Calculated properties

[PBE+D3(BJ)] B2NP in P3m1, at 2 GPa: N(E) within ~0.4 eV of EF = 0.223 states/eV per atom
[DFT (PBEsol)] monoclinic CoFeTiO5 in No. 8: N(E) within ~0.4 eV of EF = 0.493 states/eV per atom, maximum site-projected spin moment = 0.880 μ_B
[DFT (PBE)] monoclinic Pt8Ge3Si5 in No. 6, +1% biaxial strain in the (001) plane, other dimensions held: N(E) within ~0.4 eV of EF = 0.256 states/eV per atom
[vdW-DF] HfZr2N3 in P-3m1, +2% biaxial strain in the (0001) plane, other dimensions held: N(E) within ~0.4 eV of EF = 0.342 states/eV per atom
[DFT (PBEsol)] orthorhombic Fe4O3F5 in No. 38, -0.75% uniaxial strain along [010] (remark: doubtful): N(E) within ~0.4 eV of EF = 0.389 states/eV per atom, degree of spin polarisation around EF = -7.04 %
[rev-vdW-DF2] zeta-Fe2N-type ditungsten carbide, -2.4% biaxial strain in the (001) plane, other dimensions held: N(E) within ~0.4 eV of EF = 0.458 states/eV per atom
[DFT (PBE)] orthorhombic InLi3O2 in No. 67: N(E) within ~0.4 eV of EF = 0.176 states/eV per atom
[LDA+SOC] orthorhombic ZrTiGe2S8 in No. 71: N(E) within ~0.4 eV of EF = 0.239 states/eV per atom
[DFT (PBEsol)] alpha-molybdenum digermanide, +1.2% uniaxial strain along [100]: N(E) within ~0.4 eV of EF = 0.153 states/eV per atom, strain energy per atom = 1.743 meV per atom, uniaxial stress (+ tensile, − compressive) = 3.014 GPa
[DFT (PBE)] monoclinic CoSb2 in P21/c, +1% biaxial strain in the (001) plane: N(E) within ~0.4 eV of EF = 0.274 states/eV per atom
[DFT-LDA] tetragonal tungsten trisulfide in No. 113: N(E) within ~0.4 eV of EF = 0.607 states/eV per atom
[DFT (PBE)] orthorhombic Lu4PdGe8 in No. 25, at 2.5 GPa: N(E) within ~0.4 eV of EF = 0.355 states/eV per atom
[r2SCAN meta-GGA] Pb3CdSn2Te6 in Cmmm (remark: doubtful): N(E) within ~0.4 eV of EF = 0.073 states/eV per atom
[r2SCAN meta-GGA] monoclinic HfZr2Ti3N6 in No. 8, +3% biaxial strain in the (001) plane, other dimensions held: N(E) within ~0.4 eV of EF = 0.405 states/eV per atom, strain energy per atom = 36.30 meV per atom, average in-plane stress (tensile positive) = 16.96 GPa
[DFT (PBEsol)] tetragonal Ta5Ge3 in No. 140, on the lattice of Mo5Ge3: N(E) within ~0.4 eV of EF = 0.441 states/eV per atom
[DFT (PBEsol)] monoclinic TiV2NbO8 in No. 6, +1% biaxial strain in the (010) plane: N(E) within ~0.4 eV of EF = 0.382 states/eV per atom, degree of spin polarisation around EF = 78.51 %, maximum site-projected spin moment = 1.284 μ_B, strain energy per atom = 2.002 meV per atom, average in-plane stress (tensile positive) = 2.102 GPa
[r2SCAN meta-GGA] hexagonal Nb5N6 in No. 193, -1% biaxial strain in the (11-20) plane (remark: doubtful): N(E) within ~0.4 eV of EF = 0.276 states/eV per atom
[DFT-LDA] monoclinic Nb3MoS8 in No. 8: N(E) within ~0.4 eV of EF = 0.519 states/eV per atom
[DFT (PBE)] trigonal Au2CuSn3 in No. 164, +2% uniaxial strain along [1-100], other dimensions held: N(E) within ~0.4 eV of EF = 0.346 states/eV per atom
[DFT (PBE)] orthorhombic ZrTi7Si8 in No. 47: N(E) within ~0.4 eV of EF = 0.590 states/eV per atom
[r2SCAN meta-GGA] orthorhombic Hf3NbSi8 in No. 21: N(E) within ~0.4 eV of EF = 0.228 states/eV per atom
[DFT (PBEsol)] cubic manganese(II,III) oxide: N(E) within ~0.4 eV of EF = 0.670 states/eV per atom, degree of spin polarisation around EF = 61.42 %, maximum site-projected spin moment = 3.972 μ_B [experiment: Mn3O4 (hausmannite, I41/amd): ordered moment 3.17 μB (for Mn, 29 K, octahedral B' site)]
[MS2] Ag2V3S6Te in P-62m, -1.2% uniaxial strain along [1-100]: N(E) within ~0.4 eV of EF = 0.440 states/eV per atom
[AM05] hexagonal BaZrNi10 in No. 191: N(E) within ~0.4 eV of EF = 1.204 states/eV per atom, degree of spin polarisation around EF = -32.61 %, maximum site-projected spin moment = 0.373 μ_B
[PBE+D3(BJ)] monoclinic WRe2SnTe8 in No. 6: N(E) within ~0.4 eV of EF = 0.627 states/eV per atom
[r2SCAN+rVV10] monoclinic W3MoSi8 in No. 12, -2.25% uniaxial strain along [100]: N(E) within ~0.4 eV of EF = 0.096 states/eV per atom
[PBE+D3(BJ)] SbB5N6 in P-6m2: N(E) within ~0.4 eV of EF = 0.157 states/eV per atom
[r2SCAN meta-GGA] cubic tungsten ditelluride in No. 205: N(E) within ~0.4 eV of EF = 1.306 states/eV per atom
[DFT (PBE)] hexagonal Hf2Ti2AlN3 in No. 194: N(E) within ~0.4 eV of EF = 0.292 states/eV per atom
[DFT-LDA] MoTe2 in P21/m: N(E) within ~0.4 eV of EF = 0.371 states/eV per atom
[vdW-DF] hexagonal Ta2NbP3 in No. 190: N(E) within ~0.4 eV of EF = 0.378 states/eV per atom
[rev-vdW-DF2] orthorhombic AlB3As4 in No. 44, at 4.5 GPa (remark: doubtful: the average over energy may be far from the value at the Fermi level itself, and can even change the other way): N(E) within ~0.4 eV of EF = 0.158 states/eV per atom